First-principles data

an optimally tuned hybrid (PBE-based) run on ordered ZnSe0.25S0.75 in #160 finished: tuned percentage of short-range HF exchange = 35.4 %, second central moment of the Wannier function used in the tuning procedure = 3.12 Å²